First-principles data

| Compound | Symmetry | System | Method | Remark | Result | measured |
|---|---|---|---|---|---|---|
| Cd3ZnSeTe3 | R3m | neutral Cd-on-Zn antisite, 32-atom cell, from the pure elements | vdW-DF-cx | doubtful: it includes the strain energy of another functional's geometry | energy of formation -0.02 eV | - |
| PbMgO2 | No. 99 | freestanding sheet, 1 layer | r2SCAN+rVV10 | doubtful | ionization potential (IP) 4.35 eV | - |
| CdMgTe2 | No. 115 | neutral cadmium antisite on the magnesium site, 32-atom cell | DFT-r2SCAN | - | mean outward relaxation of the nearest neighbours around the defect 0.042 Å; max. displacement of host atoms 0.042 Å | - |
| K6Cl5Br | No. 10 | - | DFT-PBE | - | bulk modulus B0 16 GPa | - |
| GeSi7 | No. 146 | neutral silicon-site vacancy (site 1 of 3), 32-atom cell, Ge-rich | DFT-PBEsol | - | energy of formation 1.65 eV | - |
| Be2SeS | No. 115 | - | PBE+D3 | doubtful: it includes the strain energy of another functional's geometry | mixing energy relative to BeSe and BeS in the F-43m structure -55.00 meV per atom | - |
| Li4SbVO6 | No. 5 | - | DFT-PBE | - | a 5.271 Å; cell length b 8.987 Å; cell length c 5.208 Å | - |
| IrCu5Al4 | C2/m | (010) surface, 6.0 Å film | DFT-PBEsol | - | workfunction 4.73 eV | - |
| BaSrSi4 | C2221 | - | RPBE | doubtful: it includes the strain energy of another functional's geometry | heat of formation -0.33 eV atom⁻¹ | - |
| NbAlO4 | No. 119 | neutral interstitial oxygen, 30-atom cell, from the pure elements | AM05 | doubtful: it includes the strain energy of another functional's geometry | energy of formation 0.92 eV | - |
| SiGe7 | P-43m | - | DFT-PBEsol | - | volume 22.4 Å³/atom | - |
| V8MoNbSi6 | No. 121 | - | DFT (LDA) | - | mean density of states in a window of roughly ±0.4 eV centred on EF 0.716 states/eV per atom; mixing energy relative to NbV4Si3 and MoV4Si3 in the I4/mcm structure -1.920 meV per atom | - |
| hcp Zn | - | substitutional nickel impurity, 1 in 36 | DFT-PBEsol | doubtful | substitutional energy -0.59 eV | - |
| ZrHf2Se5Te | No. 156 | antimony-on-tellurium substitution, 1 in 4 | rev-vdW-DF2 | - | mean density of states in a window of roughly ±0.4 eV centred on EF 0.194 states/eV per atom | - |
| AlBN2 | No. 26 | neutral interstitial hydrogen, 64-atom cell, from the pure elements | DFT (LDA) | doubtful: it includes the strain energy of another functional's geometry | energy of formation 2.97 eV | - |
| brucite MgH2O2 | - | freestanding sheet, 1 layer | r2SCAN+D3(BJ) | - | ionization potential (IP) 4.73 eV | - |
| InSb | - | slab cut parallel to the (100) plane, about 12 Å thick | DFT-PBE | - | workfunction 4.34 eV | - |
| AlTiO3 | No. 161 | - | LAK | doubtful: it includes the strain energy of another functional's geometry | heat of formation -3.14 eV atom⁻¹ | - |
| (0 1 0) Be3MgO4 surface | No. 8 | 7.1 Å film | PBE0@PBE | - | EA 1.29 eV | - |
| CaF2 | Pnma | (001) surface, 7.0 Å film | DFT-PBEsol | - | surface energy 0.49 J m-2 | CaF2 (Fm-3m): surface energy 0.45 J/m² (298 K) |
| NbVS4 | No. 187 | - | rVV10 | - | mean density of states in a window of roughly ±0.4 eV centred on EF 0.567 states/eV per atom; near-EF spin polarization -13.04 %; largest single-site spin moment (m_max) 0.893 Bohr magnetons | - |
| Zr3HfO8 | No. 1 | - | MACE-MPA-0+D3(BJ) (machine-learned potential) | - | bulk modulus B0 210 GPa | - |
| hexagonal Gd2O3 | P-3m1 | (0001) surface, 17.9 Å film | PET-OMat-S (machine-learned potential) | - | surface energy 0.70 J m-2 | - |
| GaAl4As5 | Imm2 | - | DFT-PBEsol | without LO-TO splitting | highest Γ-point phonon frequency 361 cm⁻¹ | - |